Crystal, Case, Method, Remark, Result
bare Ru(0001) surface, "reaction MoCl5 → MoCl4* + Cl* at a full inhibitor layer of aniline (bound by aniline → C6H6N* + ½ H2; 1.9 per nm²), less one molecule per cell,, 1.57 nm² of surface per supercell", optB88-vdW//r2SCAN+rVV10, not checked against measurements; an unconfirmed saddle; other bonds change too, "transition-state energy referenced to the reactants at infinite separation -5.24 eV; activation barrier from the adsorbed state 0.14 eV; transition-state destabilization by the inhibitor (positive if raised), inhibited minus uninhibited surface at their respective best sites -0.29 eV"
amorphous Al2O3 with 7.2 OH per 100 Å² of surface, "reaction O-[C3H7Cl2Si]* + MoO2Cl2 → O-MoOCl2(O[C3H7Cl2Si])* at a full inhibitor layer of trichloro(propyl)silane (bound by Si(nPr)Cl3 + H* → SiC3H7Cl2* + HCl; 2.7 per nm²), 1.11 nm² of surface per supercell", HSE06-D3(BJ)//r2SCAN+rVV10, not checked against measurements; an unconfirmed saddle; one patch of a glass that a learned potential made; the slab has a lower form, transition-state energy referenced to the reactants at infinite separation 0.24 eV; activation barrier from the adsorbed state 1.13 eV
amorphous HfO2 with 6.7 OH per 100 Å² of surface, "reaction O-[C5H13O2Si]* + Hf(OtBu)4 → O-Hf(OtBu)3* + [C5H13O2Si]OtBu* (Hf(OtBu)4 = tetrakis(tert-butoxo)hafnium) at a full inhibitor layer of trimethoxy(propyl)silane (bound by Si(nPr)(OMe)3 + H* → SiC5H13O2* + CH4O; 2.5 per nm²), less one molecule per cell,, 1.19 nm² of surface per supercell", rev-vdW-DF2//r2SCAN+rVV10, not checked against measurements; an unconfirmed saddle; one patch of a glass that a learned potential made, transition-state energy referenced to the reactants at infinite separation 1.17 eV
Si(111) whose top-layer Si atoms each carry one Cl, "etch step (*Si)3SiCl + Cl(g) → (*Si)2SiCl2 + *Si• (Cl• breaking the Si-Si back bond), periodic surface cell, 1.15 nm² in area", RPBE//r2SCAN+rVV10, r2SCAN+rVV10 missed its lab check on barriers; its electronic state is in doubt; semilocal DFT tends to lower or remove radicals' barriers; the etchant has already bound at the start; the saddle may be that of another motion; without the halogen atom's spin-orbit coupling, energy of the TS referenced to the separated reactants 0.36 eV
"methylated amorphous SiO2 (a model of SiOCH), with 2.8 Si-CH3 and 1.4 OH per nm²", "reaction [CHO2]* + Ru(EtCp)2 → EtCp* + [CHO2]Ru(EtCp) (Ru(EtCp)2 = bis(ethylcyclopentadienyl)ruthenium) at a full inhibitor layer of HCOOH (bound by HCOOH + OH* → CHO2* + H2O; 1.4 per nm²), 1.45 nm² cell", optB88-vdW//r2SCAN+rVV10, "not checked against measurements; from a constrained structure, not a true saddle; one patch of a glass that a learned potential made; the slab may have a lower form", transition-state energy referenced to the reactants at infinite separation 2.37 eV; activation barrier from the adsorbed state 3.28 eV
"NH2/NH-terminated β-Si3N4(0001) (6.0 NH2 nm⁻², 6.0 NH nm⁻²)", "reaction N-H* + Si2Cl6 → N-SiCl3* + SiHCl3 (first ligand exchange; SiCl3 = trichlorosilyl), slab model with a 1.50 nm² lateral cell", HSE06-D3(BJ)//r2SCAN+rVV10, r2SCAN+rVV10 missed its lab check on barriers; a higher saddle may lie on the way, apparent barrier referenced to separated reactants 0.18 eV; reverse activation energy from the adsorbed products 2.08 eV
organosilicate glass (SiCOH) with CH3/Si = 1/3 (Si30C10O55H30 model), "reaction Si-CH3 + HF → Si-F + CH4 of one molecule with one Si-CH3 bond, lowest value found among bonds of this type", r2SCAN on r2SCAN+rVV10 geometries, "barely checked against measurements; the glass is a bond-switching model; probably about 0.2 eV too low, to judge by coupled cluster on molecules", transition state energy ETS (referenced to the free gas and pristine glass) 1.34 eV
bare W(110), "reaction MoO2Cl2 → MoO2Cl* + Cl* at a full inhibitor layer of trimethoxy(propyl)silane (bound by Si(nPr)(OMe)3 → SiC5H13O2* + CH2O* + ½ H2; 2.0 per nm²), less one molecule per cell,, 1.48 nm² cell", rev-vdW-DF2//r2SCAN+rVV10, "not checked against measurements; a higher saddle may lie on the way; from a constrained structure, not a true saddle; the reference layer relaxed to a lower form", transition-state energy referenced to the reactants at infinite separation -4.45 eV
bare Mo(110) surface, "reaction [C5H7O2]* + MoO2Cl2 → Cl* + [C5H7O2]MoO2Cl* at a full inhibitor layer of acetylacetone (enol) (bound by Hacac → C5H7O2* + ½ H2; 3.3 per nm²), 1.54 nm² of surface per supercell", optB88-vdW//r2SCAN+rVV10, not checked against measurements; an unconfirmed saddle, transition-state energy referenced to the reactants at infinite separation 0.70 eV
bare Cu(111) surface, "reaction Ru(tmm)(CO)3 → Ru(CO)3* + tmm* (Ru(tmm)(CO)3 = tricarbonyl(trimethylenemethane)ruthenium) at a full inhibitor layer of 1-hexyne (bound by BuCCH → C6H9* + ½ H2; 6.1 per nm²), 1.48 nm² of surface per supercell", optB88-vdW//r2SCAN+rVV10, "not checked against measurements; from a constrained structure, not a true saddle; the inhibitors move aside, over an unknown barrier", "transition-state energy referenced to the reactants at infinite separation 4.22 eV; activation barrier from the adsorbed state 4.60 eV; transition-state destabilization by the inhibitor (positive if raised), inhibited minus uninhibited surface at their respective best sites 4.32 eV"
bare Co(0001), "reaction Ru(tmm)(CO)3 → C7H5O3Ru* + H* (by C-H scission; Ru(tmm)(CO)3 = tricarbonyl(trimethylenemethane)ruthenium) at a full inhibitor layer of butanethiol (bound by BuSH → C4H9S* + ½ H2; 6.1 per nm²), 1.47 nm² cell", r2SCAN+rVV10, "not checked against measurements; the inhibitors move aside, over an unknown barrier; the top may be a constrained point on the way into the layer", "transition-state energy referenced to the reactants at infinite separation 6.27 eV; transition-state destabilization by the inhibitor (positive if raised), inhibited minus uninhibited surface at their respective best sites 8.66 eV"
amorphous Ta2O5 with 4.7 OH per 100 Å² of surface, "reaction O-H* + Ru(tmm)(CO)3 → O-Ru(CO)3(tmm·H)* (Ru(tmm)(CO)3 = tricarbonyl(trimethylenemethane)ruthenium) at a full inhibitor layer of bis(dimethylamino)dimethylsilane (bound by SiMe2(NMe2)2 + H* → SiC4H12N* + C2H7N; 3.1 per nm²), less one molecule per cell,, 1.27 nm² of surface per supercell", ωB97M-V//r2SCAN+rVV10, "not checked against measurements; from a constrained structure, not a true saddle; one patch of a glass that a learned potential made; the slab has a lower form", "transition-state energy referenced to the reactants at infinite separation 0.73 eV; activation barrier from the adsorbed state 1.29 eV; transition-state destabilization by the inhibitor (positive if raised), inhibited minus uninhibited surface at their respective best sites 0.48 eV"
amorphous hydrogenated silicon carbonitride (a-SiCN:H) containing 39 at.% hydrogen (Si36N22C28H54 model), "reaction Si-N + HBr → Si-Br + H-N of one molecule with one Si-N bond, one site selected as typical, initial bond length 1.77 Å, attacked Si linked to 1 N and 3 C, leaving-group N to 3 Si at 113° and 119° to the bond being broken", r2SCAN+rVV10, "barely checked against measurements; the glass is a bond-switching model; probably about 0.2 eV too low, to judge by coupled cluster on molecules; the highest of 2 saddles", transition state energy ETS (referenced to the free gas and pristine glass) 1.02 eV
O-terminated TiN(111) with 1 ML O on the sites of the next N layer and H on 1/3 of the O atoms, "reaction O-H* + Hf(NO3)4 → O-Hf(NO3)3* + HNO3, 0.93 nm² of surface per supercell", rev-vdW-DF2//r2SCAN+rVV10, r2SCAN+rVV10 missed its lab check on barriers; a lower path may exist, transition-state energy referenced to the reactants at infinite separation -0.32 eV
"model ruthenium native oxide, disordered RuO2 on Ru(0001), OH density 3.8 per nm²", "reaction [C2H3O2]* + Ru(tmm)(CO)3 → [C2H3O2]Ru(tmm)(CO)2* + CO (Ru(tmm)(CO)3 = tricarbonyl(trimethylenemethane)ruthenium) at a full inhibitor layer of acetic acid (bound by AcOH + OH* → C2H3O2* + H2O; 3.8 per nm²), less one molecule per cell,, 1.57 nm² of surface per supercell", rev-vdW-DF2//r2SCAN+rVV10, not checked against measurements; an unconfirmed saddle; its electronic state is in doubt; one patch of a glass that a learned potential made; the reference layer relaxed to a lower form, transition-state energy referenced to the reactants at infinite separation 1.55 eV; activation barrier from the adsorbed state 2.16 eV
MgAl2O4 (amorphous), "reaction Al-O + H2O → Al-OH + H-O of one molecule with one Al-O bond, at one 1.84 Å bond between the attacked Al (bonded to 5 O) and the leaving O (bonded to 2 Al and 1 Mg, at 94° and 141° to the bond), selected for its low transition state", r2SCAN on r2SCAN+rVV10 geometries, "barely checked against measurements; a learned potential made the glass; other bonds change too; probably about 0.2 eV too low, to judge by coupled cluster on molecules; the search is unsure in glasses with a metal; leaves out any barrier to the bond's final parting", transition state energy ETS (referenced to the free gas and pristine glass) 0.08 eV